compound  space group  method  remark  ω_max(Γ) [cm-1]
In3Al2P5  C2/m  r²SCAN  without LO-TO splitting  288
Sc₃SeS₂  Immm  SevenNet-0 (machine-learned potential)  without LO-TO splitting  275
Ca₃Ni₂Sn₄  C2/m  GGA-PBEsol  without LO-TO splitting  236
La2AgAs  Cmcm  PET-MAD-S 1.6 (machine-learned potential)  without LO-TO splitting  197
Zr₃Fe₂Rh  P4/mmm  SevenNet-l3i5 (machine-learned potential)  without LO-TO splitting  218
Pt₇Au₂  P3̄1m  GGA-PBEsol  without LO-TO splitting  167
PdNi₃GeSi  P3m1  PET-OMat-S (machine-learned potential)  without LO-TO splitting  351
Sr6AlSb2  P-62m  PET-OMat-S (machine-learned potential)  without LO-TO splitting  191
TiTcCoSn  F4̄3m  MACE-MPA-0 (machine-learned potential)  without LO-TO splitting  233
CaAg₂SiSe₄  I222  GGA-PBEsol  without LO-TO splitting  402
Ca2NiC2  P-3m1  r²SCAN  without LO-TO splitting  1441
Rh₂AgSn₄  R3̄m  PET-MAD-S 1.6 (machine-learned potential)  without LO-TO splitting  187
LiRuO₃  P2₁/m  MACE-MPA-0 (machine-learned potential)  doubtful: it relaxed to a cell whose proportions differ from the given one's by over 8%; without LO-TO splitting  733
TaRh₂Al  P4/mmm  PET-OMAD-S (machine-learned potential)  without LO-TO splitting  330
Mg₄PdAl  I422  GGA-PBEsol  without LO-TO splitting  331
AlPSe₃  R3  rVV10  without LO-TO splitting  378